Q: What does DFT (r2SCAN) give for RuZn$_{2}$ [P4/mmm]?
A: The intrinsic resistivity at 300 K is 16.8 μΩ-cm.

Q: What does DFT (r2SCAN) give for IrPtAl$_{2}$ [Cmme] (with the lattice vectors of IrCuAl$_{2}$)?
A: The intrinsic resistivity at 300 K is 20.4 μΩ-cm.